Computed values

wurtzite AlN in P6_3mc, no. 186, Li(Al)-H(i) associate, charge +1, spin 1, about Cs symmetry, nucleus: N with 4 Al at 1.88 to 1.90 Å, 2.92 Å from the atom with the most spin, mean of 2 alike by DFT-HSE06 (remark: the ground state is unsure) -> ¹⁴N Fermi contact hyperfine constant 1.13 MHz, dipolar hyperfine coupling T of ¹⁴N (A∥ = A_iso + 2T) 1.11 MHz, ¹⁴N nuclear quadrupole coupling constant 0.14 MHz, quadrupole asymmetry parameter 0.43, net spin within the atom's Voronoi cell 0.037 electrons, l = 0 projected spin population in the atom's PAW sphere 0.001 electrons
BN in F-43m, no. 216, S(N)-Vac(B) associate, charge -1, spin 1/2, about C3v symmetry, nucleus: N with 4 B at 1.55 to 1.60 Å, 4.81 Å from the atom with the most spin, mean of 3 alike by PBEsol on HSE06 geometries -> ¹⁴N Fermi contact hyperfine constant 3.29 MHz, dipolar hyperfine coupling T of ¹⁴N (A∥ = A_iso + 2T) 0.83 MHz, ¹⁴N nuclear quadrupole coupling constant -0.22 MHz, net spin within the atom's Voronoi cell 0.014 electrons
wurtzite GaN in P6_3mc, no. 186, B(Ga)-Fe(Ga) associate, charge +1, spin 3, about C1 symmetry, nucleus: N with 3 Ga at 1.93 Å, 3.83 Å from the atom with the most spin by DD-PBE0 on HSE06 geometries (remark: a state with opposed spins is lower; not HSE06's ground state) -> ¹⁴N Fermi contact hyperfine constant 4.81 MHz, dipolar hyperfine coupling T of ¹⁴N (A∥ = A_iso + 2T) 6.14 MHz, ¹⁴N nuclear quadrupole coupling constant 4.38 MHz, net spin within the atom's Voronoi cell 0.797 electrons